First-principles data

Task: estimate the r²SCAN+U result for orthorhombic CaCr2O(PO4)2 [Pnma].
Answer: shortest P–O distance 1.49 Å, shortest Cr–O distance 1.89 Å and shortest Ca–O distance 2.31 Å

Q: What does r2SCAN meta-GGA give for Fe4RhPt [F-43m]?
A: The Drude plasma energy ħΩ_p is 4.75 eV, the RMS Fermi velocity is 4.79 ×10⁵ m/s, the resistivity–mean free path product (ρλ) is 12.9 ×10⁻¹⁶ Ω m² and the current spin polarisation P is 55 %.

Task: estimate the r2SCAN meta-GGA result for orthorhombic Ru3CuGa4 [Pmmm].
Answer: shear modulus μ 86.3 GPa, Young modulus 225 GPa, lateral contraction ratio ν 0.30, density 9.94 g/cc, B 188 GPa and universal anisotropic index 0.19

Task: estimate the r2SCAN meta-GGA result for tetragonal Rh6In2C [P4/mmm].
Answer: Drude plasma energy ħΩ_p 4.01 eV, RMS Fermi velocity 3.12 ×10⁵ m/s, resistivity–mean free path product (ρλ) 10.3 ×10⁻¹⁶ Ω m², smallest principal plasma frequency 3.61 eV, ω_p,max 4.20 eV and ρλ product along the best axis 9.55 ×10⁻¹⁶ Ω m²

Task: estimate the r²SCAN+rVV10 result for orthorhombic Na3RaAs2 [Immm].
Answer: minimum As–As interatomic distance 2.50 Å, minimum Na–Na interatomic distance 2.88 Å, shortest Na–As distance 2.93 Å and shortest Ra–As distance 3.47 Å

Q: What does r2SCAN meta-GGA give for monoclinic Na3ZrV2Se6 [C2/m]?
A: The volume per atom is 22 Å^3/atom.

Task: estimate the r²SCAN+rVV10 result for La2AsS [R-3m].
Answer: V_zz at the La nucleus 0.93 ×10²¹ V/m², asymmetry parameter η of the La EFG tensor 0.00, abs(C_Q) for La 4.65 MHz, highest zero-field quadrupole resonance frequency of the La nuclei 0.995 MHz, V_zz at the As nucleus 1.22 ×10²¹ V/m² and asymmetry parameter η of the As EFG tensor 0.00

Q: What does r2SCAN meta-GGA give for tetragonal SrAu3Ga4 [P4/mmm]?
A: The computed band gap is 0.0 eV.